Crystal & Symmetry & Functional & Energy of formation [eV per atom] \\
\hline
Al$_2$Cd$_2$Hf$_8$N$_5$ & P3m1 & PBEsol & -1.23 \\
Lu5Co6Ni5 & Imm2 & r2SCAN & -0.28 \\
TiP-type AsHf & - & r2SCAN & -1.15 \\
CaHf$_4$N$_6$ & Cmcm & PBEsol & -1.73 \\